According to TASK, the (100) surface of HoVO4 (I41/amd) (7.1 Å film) has a magnetic moment of 0.67 μB per atom.
At the rev-vdW-DF2 level, the (110) surface of ZrPdAg (I4mm) (12.3 Å film) shows a work function of 4.49 eV.
According to DFT-r2SCAN, a neutral Ti-on-Al antisite (next to 8 Al and 4 Nb) in Ti3Nb3Al10 (Cmmm) (32-atom cell, from the pure elements) has a formation energy of 0.08 eV.
According to SevenNet-l3i5 (machine-learned potential), a neutral Mn antisite on the Li site (Mn_Li) in As1 Li1 Mn1 (P4/nmm) (24-atom cell, from the pure elements) has a formation energy of 0.98 eV.
At the DFT-HSE06 level, the (101) facet of Ba1 Ge2 Mn2 (I4/mmm) (7.7 Å film) shows a calculated band gap of 0.00 eV.
At the DFT-HSE06 level, Sn at the In position (Sn_In) (next to 3 P and 1 Sb) in Ga1 In2 P2 Sb1 (Cm) (1 in 12) (remark: doubtful) shows a substitution energy of 1.39 eV.
At the DFT-r2SCAN level, Ta at the Mo position (Ta_Mo) in tetragonal SrMoO4 (1 in 4) shows a net spin moment of the cell of 1 μB.
According to DFT (LDA), the (010) facet of Cd3 Mg2 S5 (Imm2) (10.2 Å film) has an ionization energy of 5.78 eV.
According to DFT-HSE06, the (100) surface of W3Al8 (C2/m) (13.4 Å film) has a density of states within about 0.2 eV of the Fermi level of 0.332 states/eV per atom.
At the DFT-PBEsol level, Au1 Ba3 Ca1 (Pm-3m) shows a density of states within about 0.4 eV of the Fermi level of 1.223 states/eV per atom.
At the r2SCAN+rVV10+SOC level, Re at a substitutional site (Re_Ti) (11-fold site) in ω-Ti (1 in 36) shows a density of states within about 0.4 eV of the Fermi level of 1.069 states/eV per atom.
At the SG4 level, TaPbSe2 (Cmcm) shows a density of states within about 0.4 eV of the Fermi level of 0.412 states/eV per atom.
At the BEEF-vdW level, Y8CP3S4 (R-3m) shows a density of states within about 0.4 eV of the Fermi level of 0.280 states/eV per atom.
According to DFT-HSE06, Lu at the Ba position (Lu_Ba) (7-fold site) in orthorhombic Ba2SiO4 (Pnma) (1 in 8) has a calculated widest gap near the Fermi level of 5.774 eV and a calculated gap between filled and empty levels of 0.000 eV.
At the optPBE-vdW level, the (001) facet of Br3 Fe1 Tl1 (Pnma) (15.1 Å film) (remark: doubtful: it includes the strain energy of another functional's geometry) shows a surface energy of 0.24 J/m².
At the DFT-PBEsol level, Au1 C2 Sb1 Ti4 (P-6m2) shows a lowest optical phonon at the zone centre (negative if imaginary) of 62.43 cm⁻¹.
According to HSE03, the (100) facet of Al1 In1 Te3 (P2_1/c) (12.4 Å film) has an ionization energy of 5.85 eV.
At the DFT (LDA) level, the (001) facet of Mg1 O6 Si2 Sn1 (C2/c) (5.1 Å film) shows an ionization energy of 6.98 eV.
According to rVV10, Rh substituting for Hf in 1T-HfS2 (P-3m1) (1 in 9) has a substitution energy of 4.44 eV.
At the DFT (LDA) level, the (010) facet of lapieite (CuNiSbS3) (11.1 Å film) shows an ionization energy of 5.09 eV.
According to r2SCAN+rVV10, CoRh7Al8 (Fd-3m) (far pair) has a density of states within about 0.4 eV of the Fermi level of 0.315 states/eV per atom and an interaction energy of the pair (negative for attraction) of 0.017 eV.
At the r2SCAN+rVV10 level, Sc substituting for Ti (next to 2 Ir and 6 Ru) in Ti6Ru5Ir (Immm) (1 in 12) shows a density of states within about 0.4 eV of the Fermi level of 0.312 states/eV per atom.
At the HISS level, a freestanding sheet of Ba1 F12 Rh2 (P-1) (1 layer) shows an ionization energy of 11.59 eV.
According to HSEsol, the (001) facet of Cu1 Pd1 Sn1 (I4/mmm) (13.5 Å film) has a work function of 4.71 eV.
At the r2SCAN+SOC level, the (11-20) facet of As2 Ca1 Cu2 (P-3m1) (6.0 Å film) (remark: doubtful: it includes the strain energy of another functional's geometry) shows a surface energy of 0.81 J/m².
At the MACE-MPA-0+D3(BJ) (machine-learned potential) level, Eu at the La position (Eu_La) in orthorhombic perovskite LaGaO3 (1 in 8) shows a substitution energy of 1.71 eV.
At the HSEsol level, a (100) film of NiHfAs2 (about 10 Å thick (on the ordered crystal's own axes)) shows a density of states within about 0.2 eV of the Fermi level of 0.376 states/eV per atom.
At the PET-OMat-S (machine-learned potential) level, Co2 Fe2 Ni1 Pt1 (P-3m1) shows a formation energy of -0.06 eV per atom.
At the PET-OMat-S (machine-learned potential) level, Nb1 Pd1 Ti2 (P4/mmm) shows a shear modulus (Hill average) of 40.55 GPa, a Young's modulus (Hill average) of 111.2 GPa, an elastic constant C11 of 177.3 GPa, an elastic constant C12 of 148.7 GPa, an elastic constant C13 of 107.5 GPa and an elastic constant C33 of 208.7 GPa.
According to MACE-MPA-0+D3(BJ) (machine-learned potential), a neutral missing Te atom (V_Te) (site 5 of 5) in Se3 Te5 Zn8 (Cm) (32-atom cell, from the pure elements) has a formation energy of 3.23 eV.
At the DFT-HSE06 level, the (100) surface of Mo2CoB2 (Immm) (9.4 Å film) shows a density of states within about 0.2 eV of the Fermi level of 0.341 states/eV per atom.
At the DFT-HSE06 level, Cs1 H6 Li2 N3 (Cmcm) shows a calculated widest gap near the Fermi level of 3.612 eV and a calculated gap between filled and empty levels of 3.612 eV.